Calculated properties

1. In2O3 (Ia-3) with Re on 3.12% of the In sites (9.5×10²⁰ cm⁻³), periodic array of neutral dopants, site beside 6 O, at the undoped r2SCAN lattice, site symmetry -3, no spin-orbit coupling: TASK on r2SCAN geometries (remark: not checked against measurements) computed majority-channel Re d gap-level centroid, E − E_VBM 1.38 eV, computed lower edge of the majority-spin in-gap Re d band relative to the VBM 1.19 eV, computed upper edge of the majority-spin rhenium d level in the band gap above the valence-band maximum 1.46 eV, percent occupancy of the majority-spin Re d level in the forbidden gap 100 %, localisation on the Re atom of the majority-spin in-gap Re d band 64 %
2. InGaZnO4 (R3m) with Re on 11.1% of the In sites (1.4×10²¹ cm⁻³), crystal with Ga and Zn in separate layers, periodic array of neutral dopants, at the undoped r2SCAN lattice, no spin-orbit coupling: HSE06 on r2SCAN geometries (remark: not checked against measurements) computed majority-channel Re d gap-level centroid, E − E_VBM 1.05 eV, computed lower edge of the majority-spin in-gap Re d band relative to the VBM 0.91 eV, computed upper edge of the majority-spin rhenium d level in the band gap above the valence-band maximum 1.13 eV, percent occupancy of the majority-spin Re d level in the forbidden gap 100 %, localisation on the Re atom of the majority-spin in-gap Re d band 65 %